(0001)-oriented wurtzite Al0.67Sc0.33N between shorted (111)-oriented platinum electrodes (8 cation planes thick, ordered alloy with zigzag chains of the rarer cation, fcc Pt strained to fit the film, abrupt single-domain model, with Al in place of all the outermost cations at its top interface, at the bottom electrode) was studied in RPBE on r2SCAN+rVV10 geometries (remark: the same calculation in r2SCAN+rVV10 missed its lab check; includes any change in the interface's bonding), where its change in the electron barrier on polarization switching (pointing away from the electrode minus toward it) equals -0.41 eV.
a short-circuited Ru(0001)/Hf0.5Zr0.5O2(111)/Ru(0001) capacitor with a polar Pca2_1 film (6 cation planes thick, ordered alloy, hcp Ru strained to fit the film, abrupt single-domain model, polarization counted from cubic fluorite, with 1/2 H added for each outermost cation at its top interface, at the top electrode) was studied in r2SCAN+rVV10 (remark: this method missed its lab check; includes any change in the interface's bonding), where its change in the electron barrier on polarization switching (pointing away from the electrode minus toward it) equals -0.04 eV, its change in the electron barrier on polarization switching (pointing away from the electrode minus toward it, scaled to a thick film) equals -0.03 eV and its effective screening length equals -0.005 Å.
a short-circuited W(110)/Hf0.5Zr0.5O2(001)/W(110) capacitor with a polar Pca2_1 film (8 cation planes thick, ordered alloy, bcc W strained to fit the film, abrupt single-domain model, polarization counted from cubic fluorite, with 1/2 O added for each outermost cation at its top interface, at the bottom electrode) was studied in r2SCAN+rVV10 (remark: this method missed its lab check; includes any change in the interface's bonding), where its change in the electron barrier on polarization switching (pointing away from the electrode minus toward it) equals -0.37 eV, its change in the electron barrier on polarization switching (pointing away from the electrode minus toward it, scaled to a thick film) equals -0.36 eV and its effective screening length equals -0.029 Å.
Within LDA on r2SCAN+rVV10 geometries, a shorted capacitor of polar (Pca21) Hf0.5Zr0.5O2 (001) between Mo(110) electrodes (8 cation planes thick, ordered alloy, bcc Mo strained to fit the film, abrupt single-domain model, polarization counted from cubic fluorite, with 1 O removed for each outermost cation at its top interface, at the bottom electrode) (remark: the same calculation in r2SCAN+rVV10 missed its lab check; includes any change in the interface's bonding) is found to have a change in the electron barrier on polarization switching (pointing away from the electrode minus toward it) of -0.09 eV.